First-principles data

1. Zr₃GeO₈ (I4̄2m), Mg atom occupying a Zr lattice site (Mg_Zr) (8-fold site), 1 in 6: rMGGAC net spin moment of the cell 2 μB, largest spin moment on one atom 0.195 μB
2. ilmenite NiTiO₃ (R3̄), Cu atom occupying a Ni lattice site (Cu_Ni), 12.5% Cu: DFT-LDA (remark: not the ground state; doubtful: the moment doesn't fit the electron count, so bands are partly filled on this k-mesh) net spin moment of the cell 14.1 μB, largest spin moment on one atom 1.493 μB
3. Mg₃V₂O₈ (R3̄m), Sn atom occupying a vanadium lattice site (Sn_V), 1 in 4: DFT (PBEsol) net spin moment of the cell 1 μB, largest spin moment on one atom 0.265 μB
4. ε-InSe (P6̄m2), Be atom occupying a Se lattice site (Be_Se) (site 2 of 2), 1 in 16: optB86b-vdW (remark: doubtful) net spin moment of the cell 0.194 μB, largest spin moment on one atom 0.032 μB
5. In₄NP₃ (Pmm2), neutral missing N atom (v_N), 32-atom cell: DFT-LDA (remark: doubtful) net spin moment of the cell 0.353 μB, largest spin moment on one atom 0.057 μB
6. SnSb₂Te₄ (R3̄m), Cr atom occupying a Sb lattice site (Cr_Sb), 1 in 8: OFR2 net spin moment of the cell 2.999 μB, largest spin moment on one atom 3.200 μB
7. NaIO₃ (Pnma), neutral missing Na atom (v_Na), 40-atom cell: r2SCAN+D3(BJ) net spin moment of the cell 1 μB, largest spin moment on one atom 0.450 μB
8. stannite Cu₂ZnGeSe₄, Re atom occupying a Cu lattice site (Re_Cu), 1 in 8: HSE06 hybrid DFT (remark: doubtful) net spin moment of the cell 0.250 μB, largest spin moment on one atom 0.019 μB
9. Zn₄SSe₃ (P4̄m2), Cu atom occupying a Zn lattice site (Cu_Zn) (next to 4 Se), 1 in 16: DD-PBE0 (remark: doubtful) net spin moment of the cell 1 μB, largest spin moment on one atom 0.266 μB
10. La₃NiAlS₇ (P6₃), As atom occupying a S lattice site (As_S) (site 3 of 3), 1 in 28: vdW-DF2 (remark: not the ground state; doubtful: the moment doesn't fit the electron count, so bands are partly filled on this k-mesh) net spin moment of the cell 8.042 μB, largest spin moment on one atom 1.195 μB
11. KHBr₂ (I4/mcm), Se atom occupying a Br lattice site (Se_Br), 1 in 16: DFT (PBEsol) net spin moment of the cell 1 μB
12. Y₆IrO₁₂ (R3̄), Lu atom occupying an Y lattice site (Lu_Y), 1 in 12: r2SCAN meta-GGA net spin moment of the cell 5.997 μB, largest spin moment on one atom 1.666 μB
13. Li₃BrI₂ (Imm2), Se atom occupying an I lattice site (Se_I), 1 in 18: r2SCAN meta-GGA net spin moment of the cell 1 μB, largest spin moment on one atom 0.562 μB
14. ZrCo₄Au (F4̄3m), Al atom occupying a Co lattice site (Al_Co), 1 in 16: HSE06 hybrid DFT (remark: doubtful) net spin moment of the cell 25.97 μB
15. Na₃PuO₄ (Fmmm), Ce atom occupying a Pu lattice site (Ce_Pu), 1 in 4: DFT (PBEsol) net spin moment of the cell 8 μB, largest spin moment on one atom 2.477 μB
16. BaTiNiP₂ (I4̄m2), neutral Ni antisite on the Ti site (Ni_Ti), 25-atom cell: OFR2 (remark: doubtful: the moment doesn't fit the electron count, so bands are partly filled on this k-mesh) net spin moment of the cell 1.633 μB, largest spin moment on one atom 0.348 μB
17. defect chalcopyrite HgAl₂S₄, neutral missing Al atom (v_Al) (site 1 of 2), 35-atom cell: DFT (PBEsol) net spin moment of the cell 1 μB, largest spin moment on one atom 0.210 μB
18. RbKCa₂Sb₂ (P4mm), neutral missing Rb atom (v_Rb), 24-atom cell: LAK net spin moment of the cell 1 μB, largest spin moment on one atom 0.213 μB
19. CsSnSb (P3m1), Se atom occupying a Sb lattice site (Se_Sb), 1 in 9: DFT (PBEsol) (remark: doubtful) net spin moment of the cell 0.153 μB, largest spin moment on one atom 0.009 μB
20. RbAgPtF₆ (P312), neutral Li interstitial (Liᵢ), 27-atom cell: HSE06 hybrid DFT (remark: doubtful) net spin moment of the cell 0.000 μB, largest spin moment on one atom 0.228 μB
21. Ba₂OsInO₆ (Fm3̄m), neutral missing O atom (v_O), 40-atom cell: DFT (PBEsol) (remark: not the ground state) net spin moment of the cell 12 μB, largest spin moment on one atom 1.453 μB
22. Ta₄Nb₃N₇ (P6̄m2), C atom occupying a N lattice site (C_N) (site 4 of 4), 3.57% C: mBEEF (remark: doubtful) net spin moment of the cell 0.153 μB, largest spin moment on one atom 0.012 μB
23. GaAlP₂ (C2), Mg atom occupying an Al lattice site (Mg_Al) (site 2 of 4), 1 in 8: DFT (PBEsol) (remark: doubtful) net spin moment of the cell 0.116 μB, largest spin moment on one atom 0.024 μB
24. Ga₆P₃As₂Sb (Pm), neutral missing P atom (v_P) (site 2 of 3), 24-atom cell: r2SCAN meta-GGA (remark: doubtful) net spin moment of the cell 0.333 μB, largest spin moment on one atom 0.030 μB